First-principles data

formula & symmetry & system & theory & remark & result \\
\hline
Ca2Al2O5 & Ima2 & O vacancy, site 8c at 0.01 0.75 0.24, in the growth that favours it most & r²SCAN with HSE06 band edges & further charges may be stable & formation energy in the +2 charge state with the Fermi level at the valence band maximum -5.11 eV; formation energy in the +1 charge state with the Fermi level at the valence band maximum -2.16 eV; formation energy in the 0 charge state with the Fermi level at the valence band maximum 1.59 eV \\
trigonal MgSr$_2$H$_6$ & P-3m1, No. 164 & chromium replacing magnesium (CrMg), at the chemical potentials of the host's decomposition phases & r²SCAN with HSE06 band edges & - & formation energy in the +4 charge state with the Fermi level at the valence band maximum -4.91 eV; formation energy in the +3 charge state with the Fermi level at the valence band maximum -3.51 eV; formation energy in the +2 charge state with the Fermi level at the valence band maximum -2.06 eV; formation energy in the +1 charge state with the Fermi level at the valence band maximum -1.54 eV; formation energy in the 0 charge state with the Fermi level at the valence band maximum 1.14 eV; formation energy in the -1 charge state with the Fermi level at the valence band maximum 4.39 eV \\